DFT results

crystal & symmetry & system & experiment & functional & remark & result \\
\hline
EuCdZnP2 & P3m1 & +3% biaxial strain in the (11-20) plane & - & r2SCAN & doubtful & density of states within about 0.2 eV of the Fermi energy 0.196 states/eV per atom; spin polarisation near the Fermi level 92.23 % \\
TiNiSi$_{2}$ & P4/mmm, No. 123 & ε$_{biax}$ = -3% in the (001) plane & - & LDA & - & V/N 11.7 Å³/atom \\
AlB$_{2}$P$_{2}$Sb & P3m1, No. 156 & - & - & PBE & - & crystal density 3.777 g/cm³; mean distance to the closest neighbouring atom 2.136 angstrom; unit cell dimension a 3.618 angstrom; c-axis length 9.010 angstrom; mean distance between the antimony site and the 4 closest atoms 2.255 angstrom \\
SnPbSi$_{4}$Ge$_{6}$ & Pm, No. 6 & - & - & optB88-vdW & - & density of states within about 0.4 eV of the Fermi energy 0.061 states/eV per atom \\
VMo$_{3}$N$_{4}$ & P-3m1, No. 164 & ε$_{biax}$ = +2% in the (0001) plane & - & LDA & - & density of states within about 0.2 eV of the Fermi energy 0.457 states/eV per atom \\
ZnO & F-43m & - & band gap 3.27 eV (zinc blende) & GW (G0W0 from PBE) & - & computed minimum direct band gap 1.675 eV \\
FeMn$_{2}$Ni & P4/mmm, No. 123 & fixed FePt$_{2}$Ni cell & - & r2SCAN & - & density of states within about 0.2 eV of the Fermi energy 0.760 states/eV per atom; mean Fermi velocity ⟨v$_{F}$⟩ 3.593 10⁵ m/s; spin polarisation near the Fermi level -60.10 %; maximum site-projected spin moment 3.704 Bohr magnetons \\
Y2MnNiPb2 & P-4m2 & - & - & PET-OMat-S (machine-learned potential) & - & V/N 23.4 Å³/atom \\
In$_{3}$PAs$_{2}$ & P3m1, No. 156 & - & - & PBE & - & V/N 28.6 Å³/atom \\
CsLaZr$_{2}$O$_{6}$ & Amm2, No. 38 & - & - & r2SCAN & - & ΔE$_{f}$ -3.43 eV per atom \\
MnBiSbTe$_{4}$ & - & sheet, under an in-plane biaxial strain of +1.2% & - & PBE & - & directionally averaged hole effective mass (harmonic mean) 0.301 m_e; maximum site-projected spin moment 4.098 Bohr magnetons; ΔE vs. the undeformed cell 1.735 meV per atom; mean in-plane stress (σ$_{xx}$ + σ$_{yy}$)/2 (negative in compression) 1.098 N/m \\
BaCaF$_{4}$ & P4/mmm, No. 123 & ε$_{biax}$ = +1% in the (001) plane & - & r2SCAN & - & unit cell dimension a 4.114 angstrom; c-axis length 5.920 angstrom; crystal density 4.200 g/cm³; mean distance to the closest neighbouring atom 2.477 angstrom; shortest F nearest-neighbour distance 2.447 angstrom; d$_{max}$ from F to its first coordination shell 2.909 angstrom \\
HfZrSi$_{2}$O$_{8}$ & Pm, No. 6 & - & - & MACE-MPA-0 (machine-learned potential) & - & ΔE$_{f}$ -3.03 eV per atom \\
Pb$_{2}$SrInO$_{6}$ & Fm-3m, No. 225 & - & - & r2SCAN & doubtful: it includes the strain energy of another functional's geometry & ΔE$_{f}$ -0.96 eV per atom \\
α-rhombohedral B & - & sheared by +3.6% between the [1-100] and [0001] axes & unstrained B (phase not stated): band gap 1.5 eV (300 K) & PBE0@PBE & - & computed band-gap energy 2.41 eV \\
14H-SiC & - & ε$_{biax}$ = +0.8% in the (0001) plane & unstrained SiC (cubic, F-43m): smallest direct gap 6.0 eV (300 K) & GFN1-xTB (tight binding) & - & computed minimum direct band gap 2.875 eV \\
CuPAsI & Pmm2 & - & - & PBEsol & - & density of states within about 0.2 eV of the Fermi energy 0.377 states/eV per atom; mean Fermi velocity ⟨v$_{F}$⟩ 7.099 10⁵ m/s \\
MoAl$_{5}$ & P6$_{3}$22, No. 182 & - & - & AM05 & - & density of states within about 0.4 eV of the Fermi energy 0.191 states/eV per atom \\
Fe5Co2Pt2Ni & P4/mmm & - & - & PBEsol & - & ΔE$_{f}$ -0.06 eV per atom \\
AlB7N8 & Cm & at 2 GPa & - & GLLB-SC & doubtful & directionally averaged hole effective mass (harmonic mean) 1.177 m_e \\
Ni$_{3}$Au$_{3}$Sn$_{2}$ & Pm, No. 6 & - & - & PBE & - & crystal density 12.86 g/cm³; mean distance to the closest neighbouring atom 2.649 angstrom; unit cell dimension a 5.602 angstrom; b-axis lattice constant 4.289 angstrom; c-axis length 5.628 angstrom; conventional unit cell angle β 106.4 deg \\
GeSb$_{2}$SeTe$_{3}$ & - & sheet & - & PW91 & doubtful & CBM depth below vacuum 4.66 eV \\
LaH$_{2}$ & Fm-3m, No. 225 & fixed LuH$_{2}$ cell & - & PBEsol & without LO-TO splitting & top zone-centre optical mode 1374 1/cm \\
CaSrHfSnO$_{6}$ & Pmmm, No. 47 & - & - & r2SCAN & - & V/N 13.5 Å³/atom \\
Ga$_{5}$Al$_{3}$Se$_{8}$ & P3m1, No. 156 & ε$_{biax}$ = +2% in the (0001) plane & - & r2SCAN+D3(BJ) & - & directionally averaged hole effective mass (harmonic mean) 0.385 m_e; ΔE vs. the undeformed cell 7.345 meV per atom; average of the two in-plane principal stresses (tension taken as positive) 2.314 GPa \\
PbGaGeH & P3m1, No. 156 & - & - & MACE-MPA-0 (machine-learned potential) & doubtful: it relaxed to a cell whose proportions differ from the given one's by over 8% & C$_{44}$ 16.57 GPa; Poisson's ratio (Hill) 0.316; polycrystalline longitudinal sound velocity 2.368 km/s; transverse acoustic velocity v$_{T}$ in polycrystalline form 1.228 km/s; θ$_{D}$ from elastic constants 150.1 K \\
LuBiAl2O6 & R3 & -1.2% biaxial strain in the (0001) plane & - & HSE06@PBE & - & computed band-gap energy 4.32 eV \\
CuFePt$_{2}$F$_{12}$ & P-1, No. 2 & - & - & PBE & - & unit cell dimension a 5.253 angstrom; b-axis lattice constant 5.527 angstrom; c-axis length 9.100 angstrom; crystal density 5.545 g/cm³; mean distance to the closest neighbouring atom 1.974 angstrom \\
Bi$_{3}$Sb$_{5}$ & R3m, No. 160 & - & - & PET-OMat-S+D3(BJ) (machine-learned potential) & - & V/N 32.1 Å³/atom \\
Ge$_{2}$Si$_{3}$ & R-3m, No. 166 & - & - & GFN1-xTB (tight binding) & - & V/N 22.9 Å³/atom \\
Mg3NiP2O9 & C2/m & - & - & r2SCAN & - & maximum site-projected spin moment 1.740 Bohr magnetons \\
Co2RuO4 & Imma & -1% uniaxial strain along [010] & - & CHGNet 0.3.0 (machine-learned potential) & - & ΔE vs. the undeformed cell 0.330 meV per atom; uniaxial normal stress (compression negative) -0.911 GPa \\